Simulation summary

titanium nitride (001)/Mo-terminated dimolybdenum boride (001)
functional: r²SCAN+rVV10
contact angle: 50 degrees

tetragonal NiRhCu2 (P4mm)
functional: r²SCAN + SOC
orbital moments (spins along c, Rh): 0.062 μB
orbital moments (spins along a, Rh): 0.068 μB

BaCaAu2Zn2 (P-3m1)
functional: r²SCAN
field gradient Vzz (Au): 21.1 ×10²¹ V/m²
field gradient's asymmetry (Au): 0.00

monoclinic CuP2S6 (C2/c)
functional: r²SCAN
elastic constant (C46): 0.5 GPa

triclinic KFeNpN3 (P-1)
functional: r²SCAN shifted to the HSE06 gap
onset of direct absorption at 10 per μm: 1.82 eV
direct absorption at 589 nm: 13 per μm

tetragonal V3MnRu2 (P4/mmm)
functional: r²SCAN
spin wave stiffness: 7270 meV Å²
exchange stiffness: 35 pJ/m

cubic ordered Hf0.5Ti0.5Nb (F-43m)
functional: r²SCAN
Curie temperature: 543 K

ScFe3B2 (P6/mmm)
functional: r²SCAN + SOC
orbital moments (spins along c, B): -0.001 μB
orbital moments (spins along a, Sc): -0.014 μB
orbital moments (spins along a, B): -0.003 μB